At the r²SCAN level, Nb2V5MnSiB4 (space group I4cm) shows a V/N of 11.2 Å3/atom.